First-principles data

| Formula | Case | Functional | Remark | Result |
|---|---|---|---|---|
| α-quartz SiO2 (10-10) slab, vicinal silanol coverage 7.6 nm⁻² | etch step (*O)3Si(OH) + HF(g) + H2O(g) → (*O)3SiF + H2O(g) + H2O(g) (HF replacing OH, with H2O as the proton's relay), 1.31 nm² cell | transition-state theory on HSE06-D3(BJ)//r2SCAN+rVV10 with a ωB97M-V cluster correction | r2SCAN+rVV10 missed its lab check on barriers; the products lie above the transition state; the saddle may be that of another motion; this method's largest rise lies between other states | log10 of the rate constant in s⁻¹ for reaction from the adsorbed state at 25 °C -7.0; log10 of the rate constant in s⁻¹ for reaction from the adsorbed state at 250 °C 1.7; log10 of the rate constant in s⁻¹ for reaction from the adsorbed state at 600 °C 6.4 |
| hydroxylated (111)-oriented slab of bixbyite In2O3 with 3.4 bridged OH groups per nm² | surface In atom (bonded to 5 O; 1.5 Å below the adsorbate-free surface's top heavy atom) beside the adsorbed product of the step O-InMe2* + H2O2 → O-InMe(OMe)* + H2O (earlier: InMe3 binds at O-H and loses Me as CH4), coverage 0.56 per nm² | HSE06 ΔSCF on r2SCAN+rVV10 geometries | its lab check passed, but had no case like this; the product may have lower forms | In 3d5/2 core-level shift with respect to the substrate line 0.55 eV |
| antiparallel bilayer of H-WTe2 on PtS2 in AbC CbC stacking | sites lettered from the bottom, anions in capitals, strained to a common lattice | r2SCAN+rVV10 | not checked against measurements | energy relative to AbC AcA stacking 101.80 meV per unit cell; van der Waals gap (distance between facing atomic planes) 3.974 Å; electrostatic potential difference (vacuum above minus vacuum below) 132.2 mV |
| ZrSSe-on-SnSe2 bilayer, AbC AbC stacked, with the ZrSSe layer ordered Se-Zr-S upward | sites lettered from the bottom, anions in capitals, strained to a common lattice | rev-vdW-DF2 | not checked against measurements | absolute VBM position (referenced to the vacuum above) -5.922 eV; E_CBM w.r.t. the vacuum above the top surface -5.378 eV |